Calculated properties

formula & symmetry & theory & result \\
\hline
Mg8PdBi2 & C2/m & r²SCAN & electrons per atom (filled shells, Pd 4d) 9.7; band centre from the Fermi level (filled shells, Pd 4d) -3.37 eV; electrons per atom (filled shells, Bi 6s) 1.9; band centre from the Fermi level (filled shells, Bi 6s) -11.23 eV; electrons per atom (filled shells, Bi 6p) 4.8; band centre from the Fermi level (filled shells, Bi 6p) -2.71 eV \\
monoclinic Na$_2$MgSn$_2$S$_6$ & C2/m, no. 12 & r²SCAN & electrons per atom (filled shells, Sn 5s) 1.1; band centre from the valence band top (filled shells, Sn 5s) -7.43 eV; electrons per atom (filled shells, Sn 5p) 2.0; electrons per atom (filled shells, S 3p) 4.9; band centre from the valence band top (filled shells, S 3p) -1.63 eV \\
orthorhombic Ca$_2$CdAsP & Cmc2$_1$, no. 36 & r²SCAN+rVV10 & electrons per atom (filled shells, Cd 4d) 10; band centre from the valence band top (filled shells, Cd 4d) -8.72 eV; electrons per atom (filled shells, As 4s) 1.8; band centre from the valence band top (filled shells, As 4s) -10.11 eV; electrons per atom (filled shells, As 4p) 4.9; band centre from the valence band top (filled shells, As 4p) -1.78 eV \\
monoclinic SbAs$_3$Se$_6$ & P2$_1$/m, no. 11 & r²SCAN+rVV10 & electrons per atom (filled shells, Se 4p) 4.3; band centre from the valence band top (filled shells, Se 4p) -2.84 eV \\